[r2SCAN meta-GGA] Al-terminated CsCl-type NiAl(100) with 7.6 F atoms per nm², deposited at random and annealed, mean of 2 samples, 131 Å² surface cell: average Al–F bond length between deposited atoms and the substrate = 1.86 angstrom